According to r2SCAN ΔSCF on r2SCAN+rVV10 geometries, a Si atom (in a molecule with no bond to the surface; bonded to C and 3 Cl) of intact adsorbed Si(nPr)Cl3 on adsorbate-free Cu (111) facet (surface coverage 1.14 nm⁻²) (remark: not checked against measurements; at best metastable, as a reacted form is lower; a charge-transfer final state, so the main line may lie higher) has a core-level Si 2p3/2 binding-energy shift (relative to Si bonded to C and 3 Cl in gaseous Si(nPr)Cl3, after adding the adsorbate-free surface's work function) of -1.09 eV and a final-state (screening) part of the Si 2p3/2 shift (relative to Si bonded to C and 3 Cl in gaseous Si(nPr)Cl3, after adding the adsorbate-free surface's work function) of -1.81 eV.
At the r2SCAN+rVV10 level, the etch step F2(g) → F (on a further Si and a further Ge) + F (on a further Si), with the surface's Si-Ge parted (the first reaction of F2 near the Si-Ge dimer bond of (*GeF)(*Si)2SiF) on Si0.5Ge0.5(100)-(2×1), with one F on each dimer atom (near the site: one Ge that starts bonded to F at 1.75, Si at 2.40, Si at 2.47 and Ge at 2.44 Å, 1.22 nm² cell) (remark: its k-points omit Γ, so the gap may be too wide; one random arrangement of the alloy) shows a calculated E_g of the thin slab before reaction, surface states included of 1.41 eV, a calculated thin-slab band gap including surface states at the transition state of 0.35 eV and a calculated electronic gap of the thin slab model with surface-bound products, counting surface states of 1.35 eV.